DFT results

When a (110) slab of cubic tripotassium antimonide (17.4 Å thick film) is calculated with LAK, the electron affinity χ is 2.1 eV. In the lab, K3Sb (cubic, Fm-3m) shows an electron affinity of 0.9 eV (p-type).
We ran r2SCAN+D3(BJ) on the (11-20) surface of Hg4ZnS5 (R3m) (4.2 Å film) and found that its electron affinity χ is 4.3 eV.
When AlGaSb<sub>2</sub> (R3m) is calculated with DFT (PBE), the E<sub>form</sub> is -0.2 eV atom⁻¹.
When a (11-20) slab of AgIn (P3m1) (4.7 Å thick film) is calculated with DFT (PBEsol) (remark: doubtful), the N(E) within ~0.2 eV of E<sub>F</sub> is 0.440 states/eV per atom.